Simulation summary

| Crystal | Symmetry | Case | Theory | Ga solution enthalpy [eV] | Enthalpy of dissolution per Ga atom at saturation [eV] | ΔV per Ga atom [Å^3] | Heat of solution at saturation minus that from the element [eV] |
|---|---|---|---|---|---|---|---|
| Y2Ni3Si6 | P-3m1 | single gallium impurity atom | r²SCAN | -0.25 | -0.05 | 2.9 | 0.20 |
| AlGe | P-1 | single gallium impurity atom | r²SCAN | 0.05 | 0.05 | 0.0 | 0.00 |
| ReGe2 | C2/m | single gallium impurity atom | DFT-LDA | 0.33 | 0.54 | 0.2 | 0.21 |